Simulation summary

PbMg4P2As2 (space group P4/mmm), neutral Pb vacancy, 36-site supercell | r²SCAN | average outward movement of the atoms coordinating the defect site 0.149 Å | maximum displacement of a host atom from its unrelaxed position 0.301 Å
Sn2In6Mg(10-10) (space group P-3m1), t_film = 9.0 Å | PBEsol (remark: doubtful) | electronic DOS in a window of about ±0.2 eV centered on the Fermi energy 0.364 states/eV per atom
Nb4Ga2AlScO16 (space group P1) | MACE-MPA-0 (machine-learned potential) | E_form -2.7 eV atom⁻¹
Ti4PbZnN2 (space group P-6m2), In atom occupying a Ti lattice site (site 2 of 2), 1/16 substitution | r²SCAN+rVV10 | energy of substitution 4.2 eV
Ni5Ga2Si (space group I4/mmm) | HSE06 | electronic DOS in a window of about ±0.2 eV centered on the Fermi energy 0.302 states/eV per atom
Tl2O (space group R-3m), 2D sheet, thickness of 2 layers | rev-vdW-DF2 | computed energy band gap 0.9 eV
Ir7Al (space group Fm-3m), Zn substituting for Al, 1 in 4 | HSE06 (remark: doubtful) | electronic DOS in a window of about ±0.4 eV centered on the Fermi energy 0.510 states/eV per atom
HgZn2S2Se (space group R3m), (11-20) surface, 7.9 Å film | vdW-DF3-opt1 | ionisation energy 5.9 eV
RhMnTiGe (space group F-43m) | BEEF-vdW (remark: doubtful: the gap is so narrow that the bands may be inverted) | directional harmonic mean hole mass ⟨1/mh*⟩⁻¹ 0.243 m0
SnNi2 (space group P63/mmc), Fe atom occupying a Ni lattice site (11-fold site), 1/24 substitution | PET-OMat-S (machine-learned potential) | energy of substitution 0.9 eV
RhAsP(010) (space group P21/c), t_film = 11.8 Å | SCAN+rVV10 | ionisation energy 5.1 eV
ZrLaN2 (space group R-3m), Mo atom occupying a Zr lattice site, 1/7 substitution | r²SCAN+SOC | electronic DOS in a window of about ±0.4 eV centered on the Fermi energy 0.277 states/eV per atom
tetragonal SrHfO3 (space group I4/mcm) | MS-B86bl | E_form -3.3 eV atom⁻¹; vs measured: SrHfO3 (monoclinic): formation enthalpy = -1783.6 kJ/mol (298 K)
SnZr2 (space group P4/nmm), Ga atom occupying a Sn lattice site, 1/8 substitution | r²SCAN | lattice parameter a 4.121 Å | length of lattice vector c 8.023 Å | mean dopant-site bond length (CN = 9) 2.925 Å | relative change in volume per atom -1.249 %
HfY2CaP4 (space group P2/m) | PBEsol | electronic DOS in a window of about ±0.4 eV centered on the Fermi energy 0.172 states/eV per atom
GaCrTaC (space group P-6m2), W atom occupying a Ta lattice site, 1/8 substitution | PBEsol+DMFT | largest paramagnetic-state d-shell local moment at long times 1.062 μ_B | max. instantaneous d moment 2.230 μ_B